{"compound": "amorphous In-Zn oxide (In:Zn = 1:3)", "system": "O atom (bonded to 1 In and 3 Zn; 3.85 Å from the defect) at an O vacancy (charge +2; the missing O was bonded to 2 In and 1 Zn; nearest metals In at 2.3 Å, Zn at 2.3 Å, In at 2.7 Å, Zn at 2.8 Å and Zn at 2.9 Å)", "method": "LAK on r2SCAN geometries", "remark": "such values missed their lab check; a learned potential made the glass", "quadrupole coupling C_Q of ¹⁷O [MHz]": 3.00}
{"compound": "CH3CH2CH3 on (110)-oriented tetragonal MoSi2 with a mixed Mo/Si terminating layer", "method": "RPBE//rev-vdW-DF2", "remark": "the same calculation in rev-vdW-DF2 missed its lab check", "adsorption energy (negative if bound) [eV]": 0.14, "formation energy (against CH4(g) and H2(g)) [eV]": 1.74}
{"compound": "bare bixbyite Y2O3(111)", "system": "ligand transfer O* + SOCl2 → O-SOCl* + Cl*, which hands Cl to a top Y atom (originally bonded to 5 O), 1.94 nm² cell", "method": "ωB97M-V//r2SCAN+rVV10", "remark": "not checked against measurements; a lower path may exist", "activation barrier (from the adsorbed state) [eV]": 0.63, "transition-state energy (relative to the separated reactants) [eV]": -0.60, "reverse barrier [eV]": 1.54}
{"compound": "3-atom Ir nanocluster on the (100) face of Si0.5Ge0.5 (2×1 reconstruction, each dimer atom bearing one hydrogen atom)", "system": "lowest-energy structure found, surface reactions included", "method": "r2SCAN+rVV10", "remark": "this method missed its lab check; may include a change of the surface itself; it reacts with the surface, and a lower structure may well be missing", "binding energy per atom against isolated adatoms (positive if bound) [eV]": 1.04, "energy per atom relative to the bulk metal [eV]": 0.96, "binding energy per atom against free atoms (positive if bound) [eV]": 6.62}
{"compound": "CH3N(CH3)CH2C(CH3)O adsorbed on Cu(111)", "method": "detailed balance with unit sticking on r2SCAN+rVV10//rev-vdW-DF2", "remark": "the same calculation in rev-vdW-DF2 missed its lab check on binding energies", "log10 of the desorption rate constant in s⁻¹ (200 °C)": 5.9, "log10 of the desorption rate constant in s⁻¹ (300 °C)": 8.0, "log10 of the desorption rate constant in s⁻¹ (400 °C)": 9.4}
{"compound": "AlH2(N(CH3)3)* → AlH2* + N(CH3)3* on the Mo(110) surface", "method": "rev-vdW-DF2", "remark": "this method puts whole depositions too far uphill", "reaction energy (each species adsorbed separately) [eV]": 0.47}
{"compound": "(001)-oriented polar orthorhombic Hf0.5Zr0.5O2 (space group Pca2_1) between short-circuited (110)-oriented tungsten electrodes", "system": "monodomain layer 8 cation planes thick, ordered cation sublattice, abrupt junctions, bcc W strained to be commensurate with the layer, P measured from cubic fluorite, N-rich upper interface (1/2 extra per outermost cation), polarized toward it", "method": "PBEsol on r2SCAN+rVV10 geometries", "remark": "the same calculation in HSE06 missed its lab check", "electron barrier (interface that the polarization points away from) [eV]": 1.36, "electron barrier (interface that the polarization points toward) [eV]": 1.58, "hole barrier (interface that the polarization points away from) [eV]": 2.69, "hole barrier (interface that the polarization points toward) [eV]": 2.46}
{"compound": "InGaZnO4 (amorphous, low density, 5.53 g/cm³)", "system": "O atom (neighbours Zn at 2.04 Å (which has 5 O), Zn at 2.06 Å (4 O), In at 2.07 Å (5 O), In at 2.10 Å (5 O)), quenched sample no. 3, free of defects, convolved with a 1 eV broadening function, energies calibrated on the observed peak of ZnO", "method": "LAK with a full core hole on r2SCAN geometries", "remark": "not checked against measurements; a learned potential made the glass", "peak cross-section of the O K-edge absorption (1st of 4 peaks) [Mb]": 0.83, "peak cross-section of the O K-edge absorption (2nd of 4 peaks) [Mb]": 0.80, "peak cross-section of the O K-edge absorption (3rd of 4 peaks) [Mb]": 0.87, "peak cross-section of the O K-edge absorption (4th of 4 peaks) [Mb]": 0.33}